Q: What does r2SCAN give for Sc5Ru3 in P63/mcm?
A: The scandium 3d density of states at the Fermi energy per eV per scandium atom is 0.49 and the ruthenium 4d density of states at the Fermi energy per eV per ruthenium atom is 0.57.

Task: estimate the r2SCAN result for Y6ScIn5 in Immm.
Answer: average Bader charge of Y 1.33 e, average Bader charge of Sc 0.58 e and average Bader charge of In -1.72 e

Q: What does r2SCAN give for V6WAl2 in P-31m?
A: The average Bader charge of V is 0.25 e, the average Bader charge of W is -0.94 e and the average Bader charge of Al is -0.28 e.

Q: What does r2SCAN give for YRu4As12 in Im-3?
A: The per-atom electron population of the occupied As(4p) states is 3.3 and the As 4p-band center vs. E_F (occupied states) is -3.27 eV.

Task: estimate the r2SCAN result for cubic MgAgAuIn intermetallic in F-43m.
Answer: average Bader charge of Mg 1.62 e, average Bader charge of Ag -0.56 e, average Bader charge of Au -1.42 e and average Bader charge of In 0.36 e

Task: estimate the r2SCAN+rVV10 result for monoclinic francium potassium hydride Fr3K2H5 in C2/m.
Answer: ΔE_f -0.24 eV atom⁻¹

Task: estimate the r2SCAN + spin-orbit coupling result for C7H7N3O in P21/c.
Answer: valence-band spin splitting Δ_v 0.00 meV, valence-band spin-splitting strength α_v 0.00 eV Å, CB spin splitting 0.00 meV and linear spin-splitting coefficient of the conduction band 0.00 eV Å

Q: What does r2SCAN+rVV10 give for orthorhombic AsSe in Pmma?
A: The hyperbolic bandwidth is 1.69 eV and the mean imaginary dielectric constant ε₂ due to interband transitions at wavelengths of 800 to 2500 nm is 0.36.

Task: estimate the r2SCAN+rVV10 result for monoclinic C8H8OS in P2_1/c.
Answer: oxygen electric field gradient (V_zz) -15.6 ×10²¹ V/m², η_Q(O) 0.18, size of the O NMR quadrupolar coupling C_Q 9.64 MHz, highest O NQR frequency 2.87 MHz, sulfur electric field gradient (V_zz) 18.5 ×10²¹ V/m² and η_Q(S) 1

Q: What does r2SCAN give for K3TmV2O8 in P-3m1?
A: The per-atom electron population of the occupied K(3p) states is 6.0, the mean energy of the filled potassium 3p states measured from the valence band edge is -11.37 eV, the per-atom electron population of the occupied Tm(5d) states is 1.2, the mean energy of the filled thulium 5d states measured from the valence band edge is -2.58 eV, the per-atom electron population of the occupied V(3d) states is 3.0 and the mean energy of the filled vanadium 3d states measured from the valence band edge is -2.78 eV.

Q: What does r2SCAN give for orthorhombic GdAl intermetallic in Pbcm?
A: The distance between nearest aluminum atoms is 2.71 Å and the Gd–Al nearest-neighbor distance is 3.10 Å.

Q: What does r2SCAN+rVV10 give for monoclinic sodium chromium vanadium telluride Na3Cr2VTe6 in C2/m?
A: The computed energy band gap is 0.00 eV.